Computed values

The (110) surface of Ni3In4 (C2/m) (11.6 Å film) was studied in PBEsol, where its specific surface energy equals 1.2 J/m^2.
The (111) surface plane of Ag3ZnIn8 (Pm-3m, No. 221) (7.5 Å film) was studied in r2SCAN, where its specific surface energy equals 0.6 J/m^2.